{"formula": "Sc3Cu2In3", "sg": "P-62m, #189", "xc": "r²SCAN", "first-neighbor distance r(Sc–Cu) [angstrom]": 2.79, "first-neighbor distance r(Cu–In) [angstrom]": 2.80}
{"formula": "C12H18BrNO3", "sg": "P21, #4", "xc": "r2SCAN+rVV10", "first-neighbor distance r(C–H) [angstrom]": 1.08, "first-neighbor distance r(C–O) [angstrom]": 1.20, "shortest C–C distance [angstrom]": 1.34, "first-neighbor distance r(C–N) [angstrom]": 1.38, "first-neighbor distance r(C–Br) [angstrom]": 2.03}
{"formula": "Cu3O2F2", "sg": "P21/c, #14", "xc": "r2SCAN+U", "first-neighbor distance r(Cu–O) [angstrom]": 1.89, "first-neighbor distance r(Cu–F) [angstrom]": 1.97}
{"formula": "La2Rh7P4", "sg": "Pmn21, #31", "xc": "r²SCAN", "first-neighbor distance r(Rh–P) [angstrom]": 2.24, "first-neighbor distance r(La–P) [angstrom]": 3.02}
{"formula": "KCo2Cl6", "sg": "C2/c, #15", "xc": "r2SCAN+U+rVV10", "first-neighbor distance r(Co–Cl) [angstrom]": 2.19, "first-neighbor distance r(K–Cl) [angstrom]": 3.11}
{"formula": "VWAs4", "sg": "Cm, #8", "xc": "r²SCAN", "shortest As–As distance [angstrom]": 2.44, "first-neighbor distance r(V–As) [angstrom]": 2.53, "first-neighbor distance r(W–As) [angstrom]": 2.58}
{"formula": "Lu4Ni13C4", "sg": "Cmmm", "xc": "r²SCAN", "shortest C–C distance [angstrom]": 1.36, "first-neighbor distance r(Ni–C) [angstrom]": 1.85, "shortest Ni–Ni distance [angstrom]": 2.37, "first-neighbor distance r(Lu–Ni) [angstrom]": 2.60}
{"formula": "Hg3TeS2F6", "sg": "P-3m1, #164", "xc": "r2SCAN+rVV10", "first-neighbor distance r(Te–F) [angstrom]": 2.07, "first-neighbor distance r(Hg–S) [angstrom]": 2.37}
{"formula": "Sr2PbV2O8", "sg": "R3m, #160", "xc": "r²SCAN", "first-neighbor distance r(V–O) [angstrom]": 1.69, "first-neighbor distance r(Pb–O) [angstrom]": 2.39, "first-neighbor distance r(Sr–O) [angstrom]": 2.43}
{"formula": "Tl3TiOF5", "sg": "P1, #1", "xc": "r²SCAN", "first-neighbor distance r(Ti–O) [angstrom]": 1.73, "first-neighbor distance r(Ti–F) [angstrom]": 1.91, "first-neighbor distance r(Tl–F) [angstrom]": 2.59, "first-neighbor distance r(Tl–O) [angstrom]": 2.65}
{"formula": "LaAuZnGa2", "sg": "I-4m2", "xc": "r²SCAN", "shortest Ga–Ga distance [angstrom]": 2.49, "first-neighbor distance r(Au–Ga) [angstrom]": 2.59, "first-neighbor distance r(Zn–Ga) [angstrom]": 2.59, "first-neighbor distance r(La–Ga) [angstrom]": 3.33}
{"formula": "Ca2MnNpO6", "sg": "R-3, #148", "xc": "r2SCAN+U", "first-neighbor distance r(Np–O) [angstrom]": 2.08, "first-neighbor distance r(Mn–O) [angstrom]": 2.12, "first-neighbor distance r(Ca–O) [angstrom]": 2.32}